Simulation summary

Crystal	Symmetry	System	Method	Isotropic ¹³C hyperfine coupling a [MHz]	Axial ¹³C hyperfine coupling b (A∥ = a + 2b) [MHz]	Net spin on the atom (in its Voronoi cell) [electrons]
4H-SiC	P63mc	vanadium (V, which isn't a vacancy) on Si's site next to a vacancy of C, 4H polytype, charge +1, spin 1, on the hexagonal site of C and the hexagonal site of Si, about C3v symmetry, nucleus: C with 3 Si at 1.86 to 1.89 Å and 1 V at 2.01 Å, 2.01 Å from the atom with the most spin, mean of 3 alike	DD-PBE0 on HSE06 geometries	-12.9	0.23	-0.022
cubic C	Fd-3m	point defect W$_{C}$, charge 0, spin 1, about Td symmetry, nucleus: C with 3 C at 1.50 Å and 1 W at 1.87 Å, 1.87 Å from the atom with the most spin, mean of 4 alike	PBEsol on HSE06 geometries	-10.7	0.28	0.053